Sn substituting for Ga in CuHg2GaSe4 (I-4) (1 in 5) was studied in HSE06, where its theoretical largest energy gap near the Fermi level equals 0.231 eV and its theoretical E_gap (HOMO-LUMO) equals 0.000 eV.

A neutral Si vacancy (site 2 of 2) in MgZnSiO4 (Cm) (28-atom cell) was studied in HSE06 (remark: doubtful), where its theoretical largest energy gap near the Fermi level equals 1.701 eV.